Computed values

When the hydrogen-transfer step HCOOH* + Me-amd* → HCOO* + HMe-amd* over Ru(0001) (HMe-amd: N,N'-dimethylacetamidine, Me-amd: N,N'-dimethylacetamidinate) is calculated with RPBE//rev-vdW-DF2 (remark: not checked against measurements), the reaction energy (each species adsorbed separately) is -0.43 eV.